| Crystal | Space group | Functional | Bulk modulus B [GPa] |
|---|---|---|---|
| Ca3Ga2Si2 | Immm | r2SCAN | 55 |
| C14H20Cl2N4O4 | P-1 | r²SCAN+rVV10 | 13 |
| aragonite-type europium(II) carbonate | - | r2SCAN | 66 |
| Ga1 Ru2 Sc3 | P4/mmm | r2SCAN | 124 |
| Magnéli phase Ti6O11 | P-1 | r²SCAN+U | 199 |
| Zn3CoO4 | Pmn21 | r²SCAN+U | 149 |
| CuCoAlSe4 | P4122 | r2SCAN | 88 |
| Ru4 Ti3 V1 | Pmmm | r2SCAN | 233 |
| Fe1 Ir2 Ru1 | P4/mmm | r2SCAN | 295 |
| CrMoF5 | P21/c | r²SCAN+U | 38 |
| Cs2 Li2 S4 Ti1 | P42/mcm | r²SCAN+rVV10 | 24 |
| Ba1 O6 Se2 Zn1 | P21/c | r2SCAN | 31 |
| As1 B1 O3 | P-1 | r²SCAN+rVV10 | 27 |
| Co1 Cr2 Ge1 O6 | R3 | r²SCAN+U | 221 |
| CaHf2N3 | P63/mmc | r2SCAN | 205 |
| CaAl2Si6O16·5H2O | P21 | r2SCAN | 53 |
| Mo4 V4 W3 | C2/m | r2SCAN | 259 |
| Ag1 Cu1 In1 Sc1 | F-43m | r2SCAN | 101 |
| As3 Mg1 Rh6 Si1 | P-6m2 | r2SCAN | 199 |
| Mn3Cr2Ge3O12 garnet | - | r²SCAN+U | 151 |
| Al3 Ir2 Rh1 | P4/mmm | r2SCAN | 240 |
| Al1 Au2 Hf1 | P63/mmc | r2SCAN | 156 |
| Al2 Mn1 | C2/c | r2SCAN | 96 |
| Dy1 Ge2 Mn2 | I4/mmm | r2SCAN | 86 |